Q: What does DFT-r2SCAN give for ordered Ba$_{0.5}$Ca$_{0.5}$AuGa (P$\bar{3}$m1)?
A: The imaginary part of the interband dielectric function at 3 eV is 4.0 and the imaginary part of the interband dielectric function at 5 eV is 6.0.